When MnZnGa4O8 in F-43m (+1% biaxial strain in the (111) plane) is calculated with PBEsol (remark: doubtful), the hole mass (harmonic mean over directions) is 3.612 m_e.
We ran r2SCAN on Au$_{4}$Ni$_{3}$ in I4/mmm and found that its density of states within about 0.2 eV of the Fermi level is 0.750 states/eV per atom, its spin polarisation near the Fermi level is -31.14 % and its largest spin moment on one atom is 0.668 μB.